Computed values

1. Cu₄Pt₅Mo [No. 123], (001) in-plane biaxial strain of +2%: PBEsol density of states within about 0.2 eV of the Fermi level 0.785 states/eV per atom, energy relative to the unstrained cell 6.509 meV/atom, mean in-plane stress, positive in tension 3.291 GPa